Simulation summary

According to PET-OMAD-S+D3(BJ) (machine-learned potential), As2 In6 P3 Sb1 [P31m] has an average volume per atom of 27 Å3/atom.
At the DFT (PBEsol) level, the point defect Hg_K in Al1 F6 K1 Rb2 [Fm-3m] (site fraction 1/4) shows a lattice parameter along the a axis of 8.674 angstrom, an average distance from the dopant site to its 6 nearest neighbors of 2.514 angstrom and a change in average atomic volume of 0.681 %.
At the DFT (PBE) level, Sc3YAl2N6 [C2] shows a me* of 0.42 mₑ.
At the DFT (PBE) level, filled skutterudite SrFe4Sb12 shows a lattice parameter along the a axis of 9.217 angstrom. Measurements on SrFe4Sb12 (Im-3) find a = 9.181 Å (filled skutterudite).